When AgZn (phase not stated) is measured, the band gap is 0 eV (metallic, no gap). r²SCAN+rVV10 predicts that AgZn (Fd-3m, No. 227) has a calculated band gap of 0.0 eV.